A Zn atom (bonded to 4 O; 2.72 Å from the defect) at an O vacancy holding two H (charge +2; as one H on metal and a hydroxyl; the missing O was bonded to 1 In, 1 Ga and 1 Zn; nearest metals Zn at 1.9 Å, In at 2.1 Å, Ga at 2.7 Å, Zn at 3.4 Å and Zn at 3.4 Å) in amorphous InGaZnO4 of low density (5.53 g/cm³) was studied in HSE06 on r2SCAN geometries (remark: such values missed their lab check; a learned potential made the glass), where its quadrupole coupling C_Q of ⁶⁷Zn equals 28.1 MHz.